Calculated properties

We ran PBEsol on HSE06 geometries on an yttrium substitutional on hafnium neighboring a titanium substitutional on hafnium (Y_Hf–Ti_Hf) in HfSiO4 (I4_1/amd) (charge 0, spin 1/2, about C1 symmetry, nucleus: O with 1 Si at 1.62 Å and 2 Hf at 2.20 to 2.26 Å, 4.53 Å from the atom with the most spin) and found that its ¹⁷O A_iso is -1.21 MHz, its A_dip(¹⁷O) (A∥ = A_iso + 2A_dip) is -5.37 MHz, its CQ(¹⁷O) is 3.34 MHz and its Voronoi atomic spin population ρ is 0.032 electrons.
When an aluminum substitutional on silicon (Al_Si) in ZrSiO4 (I4_1/amd) (charge +1, spin 1, about C2 symmetry, nucleus: O with 1 Si at 1.63 Å and 2 Zr at 2.13 to 2.32 Å, 2.79 Å from the atom with the most spin, mean of 2 alike) is calculated with DD-PBE0 on HSE06 geometries (remark: a lower, rearranged state exists), the ¹⁷O A_iso is -2.93 MHz, the A_dip(¹⁷O) (A∥ = A_iso + 2A_dip) is -3.24 MHz, the CQ(¹⁷O) is 3.00 MHz and the Voronoi atomic spin population ρ is 0.035 electrons.
When Y on Hf's site next to interstitial H in HfO2 (Pca21) (charge +1, spin 1/2, about C1 symmetry, nucleus: O with 3 Hf at 2.06 to 2.31 Å and 1 O at 2.36 Å, 2.36 Å from the atom with the most spin) is calculated with PBEsol on HSE06 geometries (remark: the electron may be partly the host's own), the ¹⁷O A_iso is -24.4 MHz, the A_dip(¹⁷O) (A∥ = A_iso + 2A_dip) is -45.6 MHz, the CQ(¹⁷O) is -4.19 MHz and the Voronoi atomic spin population ρ is 0.295 electrons.
We ran DFT-HSE06 on a tantalum substitutional on aluminum (Ta_Al) in α-Al2O3 (R-3c) (charge -1, spin 3/2, about C3 symmetry, nucleus: O with 3 Al at 1.79 to 1.92 Å and 1 Ta at 2.11 Å, 2.11 Å from the atom with the most spin, mean of 3 alike) and found that its ¹⁷O A_iso is 0.63 MHz, its A_dip(¹⁷O) (A∥ = A_iso + 2A_dip) is 2.05 MHz, its CQ(¹⁷O) is 2.18 MHz, its EFG asymmetry (Vxx − Vyy)/Vzz is 0.63, its Voronoi atomic spin population ρ is 0.135 electrons and its atomic p spin population ρp (PAW sphere) is 0.024 electrons.
When a tungsten substitutional on zirconium (W_Zr) in baddeleyite (ZrO2) (charge +1, spin 1/2, about C1 symmetry, nucleus: O with 1 W at 1.95 Å and 2 Zr at 2.13 to 2.24 Å, 1.95 Å from the atom with the most spin) is calculated with PBEsol on HSE06 geometries, the ¹⁷O A_iso is 1.44 MHz, the A_dip(¹⁷O) (A∥ = A_iso + 2A_dip) is -4.77 MHz, the CQ(¹⁷O) is -2.31 MHz and the Voronoi atomic spin population ρ is 0.035 electrons.
We ran PBEsol on HSE06 geometries on Ti on Mg's site next to a vacancy of Mg in MgO (Fm-3m) (charge -2, spin 1, about C2v symmetry, nucleus: O with 4 Mg at 1.98 to 2.06 Å and 1 Ti at 2.09 Å, 2.09 Å from the atom with the most spin, mean of 2 alike) and found that its ¹⁷O A_iso is 1.86 MHz, its A_dip(¹⁷O) (A∥ = A_iso + 2A_dip) is -2.44 MHz, its CQ(¹⁷O) is 0.89 MHz and its Voronoi atomic spin population ρ is 0.035 electrons.
We ran r2SCAN on HSE06 geometries on fluorine at an interstitial site neighboring a zirconium substitutional on silicon (F_i–Zr_Si) in α-quartz SiO2 (P3_221) (charge 0, spin 1/2, about C1 symmetry, nucleus: O with 2 Si at 1.61 Å, 2.42 Å from the atom with the most spin) (remark: in a test radical the isotropic part was over 25% off the all-electron value) and found that its ¹⁷O A_iso is -9.27 MHz and its A_dip(¹⁷O) (A∥ = A_iso + 2A_dip) is -10.8 MHz.
We ran DD-PBE0 on HSE06 geometries on a gallium monovacancy neighboring a hafnium substitutional on gallium (V_Ga–Hf_Ga) in beta-Ga2O3 (charge 0, spin 1, on the Ga site with 4 O at a mean 1.84 Å and the Ga site with 4 O at a mean 1.84 Å, about C2h symmetry, nucleus: O with 2 Ga at 1.98 to 1.99 Å, with the most spin, mean of 2 alike) and found that its ¹⁷O A_iso is -23.6 MHz, its A_dip(¹⁷O) (A∥ = A_iso + 2A_dip) is -68.1 MHz, its CQ(¹⁷O) is -14.9 MHz and its Voronoi atomic spin population ρ is 0.943 electrons.
We ran r2SCAN on HSE06 geometries on Al on Hf's site next to W on Hf's site in HfZrO4 (Pc) (polar orthorhombic phase, Hf and Zr in alternate (001) planes, charge 0, spin 1/2, about C1 symmetry, nucleus: O with 1 W at 1.94 Å, 1 Zr at 2.21 Å and 1 Hf at 2.24 Å, 1.94 Å from the atom with the most spin) (remark: in a test radical the isotropic part was over 25% off the all-electron value) and found that its ¹⁷O A_iso is -5.25 MHz and its A_dip(¹⁷O) (A∥ = A_iso + 2A_dip) is -8.88 MHz.
We ran DFT-HSE06 on Ga on Ti's site next to a vacancy of O in rutile TiO2 (P42/mnm) (charge +2, spin 1/2, about C1 symmetry, nucleus: O with 2 Ti at 1.90 to 2.01 Å and 1 Ga at 1.95 Å, 2.68 Å from the atom with the most spin) and found that its ¹⁷O A_iso is -3.66 MHz, its A_dip(¹⁷O) (A∥ = A_iso + 2A_dip) is -3.57 MHz, its CQ(¹⁷O) is -3.27 MHz, its EFG asymmetry (Vxx − Vyy)/Vzz is 0.67, its Voronoi atomic spin population ρ is 0.017 electrons and its atomic s spin population ρs (PAW sphere) is 0.001 electrons.
We ran DD-PBE0 on HSE06 geometries on a copper substitutional on yttrium (Cu_Y) in cubic Y2O3 (Ia-3) (charge -1, spin 1/2, on the Y site with 6 O at a mean 2.28 Å, about C1 symmetry, nucleus: O with 1 Cu at 2.05 Å and 3 Y at 2.24 to 2.33 Å, 2.05 Å from the atom with the most spin) and found that its ¹⁷O A_iso is -19.3 MHz, its A_dip(¹⁷O) (A∥ = A_iso + 2A_dip) is -7.54 MHz, its CQ(¹⁷O) is -3.24 MHz and its Voronoi atomic spin population ρ is 0.039 electrons.
When a technetium substitutional on titanium (Tc_Ti) in antiferrodistortive SrTiO3 (charge +1, spin 1, about C1 symmetry, nucleus: O with 1 Tc at 1.89 Å, 1 Ti at 2.09 Å and 2 Sr at 2.70 to 2.72 Å, 1.89 Å from the atom with the most spin, mean of 2 alike) is calculated with PBEsol on HSE06 geometries (remark: some of the distortion may be the host's own), the ¹⁷O A_iso is 0.07 MHz, the A_dip(¹⁷O) (A∥ = A_iso + 2A_dip) is -7.12 MHz, the CQ(¹⁷O) is 1.97 MHz and the Voronoi atomic spin population ρ is 0.082 electrons.